K2ThCl8 in C2/m by r2SCAN+rVV10 -> distance to the next valence band 0.13 eV
ZnCr$_{2}$PaO$_{8}$ (zinc chromium protactinium oxide) in F222 by r2SCAN+U -> electron effective mass 14.00 electron masses